{"compound": "YAlO3", "space_group": "R-3c", "system": "(11-20) surface, 7.9 Å film", "method": "optB88-vdW", "remark": "doubtful: it includes the strain energy of another functional's geometry", "γ_surf [J/m²]": 1.67}
{"compound": "TaCr2", "space_group": "P63/mmc", "system": "(10-10) surface, 8.4 Å film", "method": "r²SCAN", "remark": "doubtful", "work function [eV]": 4.31}
{"compound": "MgCu4Sn intermetallic", "space_group": "#216", "system": "Mg_{Sn} (q = 0) defect, 24-site supercell, all Δμ = 0 relative to the elemental phases", "method": "DFT-LDA", "remark": "doubtful: it includes the strain energy of another functional's geometry", "formation enthalpy [eV]": 0.23}
{"compound": "TaNbAl6", "space_group": "C2/m", "system": "Hg substituting for Al (next to 8 Al, 1 Nb and 3 Ta), 1 in 18", "method": "RPBE", "density of states N(E) averaged over approximately E_F ± 0.4 eV [states/eV per atom]": 0.218}
{"compound": "tantalum pentoxide(100) surface", "space_group": "#59", "system": "9.6-Å-thick slab", "method": "GGA-PBE", "valence band maximum below the vacuum level [eV]": 6.09}
{"compound": "WC-type MoN", "space_group": "P-6m2", "system": "(11-20) surface, 8.6 Å film", "method": "GGA-PBE", "work function [eV]": 4.33, "experimental value": "MoN (phase not stated): work function = 5.33 eV (capacitor top electrode material)"}
{"compound": "orthorhombic lanthanum tantalate(010) surface", "system": "14.7-Å-thick slab", "method": "GGA-PBE", "electron affinity [eV]": 2.83}
{"compound": "cesium oxide(11-20) surface", "space_group": "#166", "system": "6.4-Å-thick slab", "method": "MACE-MPA-0 (machine-learned potential)", "γ_surf [J/m²]": 0.18}
{"compound": "W3MoSi8", "space_group": "Immm", "system": "(010) surface, 7.9 Å film", "method": "GGA-PBE", "γ_surf [J/m²]": 2.40}
{"compound": "germanium telluride", "system": "Ga_{Ge} defect in a sheet, dopant: Ga, 12.5%", "method": "GGA-PBEsol", "remark": "doubtful", "work function [eV]": 4.18}
{"compound": "SnGeO4(010) surface", "space_group": "#14", "system": "9.4-Å-thick slab", "method": "r²SCAN", "electron affinity [eV]": 6.44}
{"compound": "Li2SbNbO6", "space_group": "#146", "system": "V_{Nb} (q = 0) defect, periodic cell with 40 atoms", "method": "GGA-PBE", "calculated widest gap in the density of states around E_F [eV]": 1.854, "calculated energy of the lowest unoccupied state relative to the highest occupied state [eV]": 0.195}
{"compound": "Ge3Si3N8", "space_group": "#174", "system": "C_{N} defect (next to 3 Si), 1 in every 16 substituted", "method": "GGA-PBEsol", "a-axis length [angstrom]": 7.929, "lattice constant c [angstrom]": 3.002, "average distance from the dopant site to its 3 nearest neighbors [angstrom]": 1.826, "per-atom volume change ΔV/V_0 [%]": 1.504}
{"compound": "Si6Ge5Sn", "space_group": "#1", "system": "V_{Si} (q = 0) defect (site 4 of 6), 24-site supercell, all Δμ = 0 relative to the elemental phases", "method": "DFT-LDA", "remark": "doubtful", "formation enthalpy [eV]": 1.90}
{"compound": "hafnium tin sulfide (HfSnS4)", "space_group": "#74", "system": "(110) surface plane, 5.1-Å-thick slab", "method": "GGA-PBE", "remark": "doubtful: it includes the strain energy of another functional's geometry", "γ_surf [J/m²]": 0.36}
{"compound": "Ta6Fe7 intermetallic", "space_group": "#166", "method": "GGA-PBEsol", "a-axis length [angstrom]": 4.798, "lattice constant c [angstrom]": 26.44, "ρ [g/cc]": 13.96, "average nearest-neighbor distance [angstrom]": 2.541, "average distance from Ta to its 14 nearest neighbors [angstrom]": 2.845, "experimental value": "a = 4.911, c = 26.98 Å (Fe7W6 type, X-ray diffraction)"}